{"formula": "cubic Cu3Co", "sg": "Pm-3m", "xc": "TPSS", "remark": "doubtful: it includes the strain energy of another functional's geometry", "ΔE_mix vs. Fm-3m Cu and Fm-3m Co [meV/atom]": 169.1}